Computed values

[r2SCAN, of the electrons alone, at long wavelengths] monoclinic ScGaO₃ in C2/m: birefringence = 0.088, RI = 1.961